Q: What does HSE06 give for rhombohedral Lu4Sn3GeO14 (space group R-3m)?
A: The computed smallest direct gap is 4.570 eV.

Task: estimate the r2SCAN result for tetragonal FrRb2TaTe4 (space group I-42m).
Answer: volume 46.4 Å³/atom

Task: estimate the PET-OMat-S (machine-learned potential) result for orthorhombic MnSe (space group Cmcm) (remark: not the ground state).
Answer: formation energy -0.38 eV/atom
Experimentally, MnSe (α, Fm-3m) has a formation enthalpy of -171.5 kJ/mol (298.15 K).

Task: estimate the SevenNet-0 (machine-learned potential) result for monoclinic Sc2Sn2O7 (space group C2/m) (remark: without LO-TO splitting).
Answer: highest zone-center phonon 914 cm-1

Q: What does r2SCAN-L give for hexagonal AuBi (space group P63/mmc) (remark: doubtful)?
A: The mean Fermi velocity is 9.156 10⁵ m/s.

Task: estimate the r2SCAN result for Ru4CuGa5 (space group P4/mmm).
Answer: density of states within about 0.2 eV of the Fermi level 0.575 states/eV per atom, shear modulus (Hill average) 86.76 GPa, Young's modulus (Hill average) 227.3 GPa, elastic constant C11 291.3 GPa, elastic constant C12 158.9 GPa and elastic constant C13 146.3 GPa

Task: estimate the PBEsol+DMFT result for tetragonal MnNi2Sb (space group P4/mmm) (constrained to the MnNi2As lattice).
Answer: largest lasting moment of a d shell in the paramagnet 2.754 μB and largest instantaneous moment of a d shell 3.077 μB

Task: estimate the PBEsol+DMFT result for orthorhombic Cr2OSBr2 (space group Pmmn) (under an applied pressure of 1 GPa).
Answer: largest lasting moment of a d shell in the paramagnet 3.084 μB and largest instantaneous moment of a d shell 3.261 μB

Task: estimate the PBEsol result for hexagonal CrIr5 (space group P-62m).
Answer: density of states within about 0.2 eV of the Fermi level 0.805 states/eV per atom

Q: What does MACE-MPA-0+D3(BJ) (machine-learned potential) give for LiTlO (space group C2/m) (remark: without LO-TO splitting)?
A: The highest zone-center phonon is 500 cm-1.

Task: estimate the DD-RSH-CAM result for Ta2SnO6 (space group C2/c) (-3% biaxial strain in the (010) plane).
Answer: computed smallest direct gap 3.433 eV

Q: What does PET-MAD-S 1.6 (machine-learned potential) give for Li2InAlS2TeSe (space group P1)?
A: The lowest optical phonon at the zone centre (negative if imaginary) is 46.17 cm⁻¹.

Task: estimate the DD-RSH-CAM result for Sr3Al3Ge2TaO14 (space group P321) (on the lattice of Sr3Ga3Ge2TaO14).
Answer: computed smallest direct gap 7.874 eV

Task: estimate the SevenNet-0 (machine-learned potential) result for cubic Sr6SnO8 (space group Fm-3m).
Answer: longitudinal speed of sound in a polycrystal 5.593 km/s, transverse speed of sound in a polycrystal 3.184 km/s and elastic Debye temperature 403.7 K

Task: estimate the PBEsol result for rhombohedral Li2SiWO6 (space group R-3) (ordered R-3 structure with 0% unlike-atom pairs).
Answer: volume 10.1 Å³/atom

Q: What does LDA give for rhombohedral MgCd4S3Se2 (space group R3m)?
A: The electron effective mass is 0.09 m_e.

Task: estimate the SevenNet-l3i5 (machine-learned potential) result for orthorhombic BaScCuSe3 (space group Cmcm) (ε_[100] = +1.5%, uniaxial).
Answer: energy relative to the unstrained cell 1.266 meV/atom and uniaxial stress, positive in tension 1.097 GPa

Q: What does r2SCAN+rVV10 give for MoVTe4 (space group P-3m1) (-1% biaxial strain in the (0001) plane)?
A: The lattice constant a is 3.541 Å, the lattice constant c is 28.34 Å, the density is 7.092 g/cm³, the mean distance to the nearest neighbour is 2.709 Å, the shortest distance from Mo to its first shell of neighbours is 2.723 Å and the longest distance from Mo to its first shell of neighbours is 2.723 Å.

Q: What does HSE06 give for monoclinic Li4Sr4As3P (space group Pm) (under an applied pressure of 3 GPa)?
A: The volume is 21.3 Å³/atom.

Task: estimate the r2SCAN0 result for trigonal Sr3Mg2Cu2As4 (space group P-3m1).
Answer: computed band gap 1.83 eV

Q: What does r2SCAN give for orthorhombic PtCuPTe2 (space group Cmc21) ((100) biaxial strain, ε∥ = +2%, ε⊥ = 0)?
A: The density of states within about 0.2 eV of the Fermi level is 0.245 states/eV per atom, the energy relative to the unstrained cell is 11.13 meV/atom and the mean in-plane stress, positive in tension is 3.982 GPa.

Task: estimate the PBEsol+DMFT result for rhombohedral Co2CuSi2 (space group R3m).
Answer: largest lasting moment of a d shell in the paramagnet 0.117 μB, largest instantaneous moment of a d shell 1.330 μB and mass enhancement of the quasiparticles 1.267

Q: What does LDA give for Ti4NiAg (space group P4/mmm) (+1% biaxial strain in the (110) plane)?
A: The density of states within about 0.2 eV of the Fermi level is 0.736 states/eV per atom.

Task: estimate the rVV10 result for thiourea (CH4N2S) (space group Pnma) (+2.4% uniaxial strain along [001]).
Answer: electron effective mass 1.47 m_e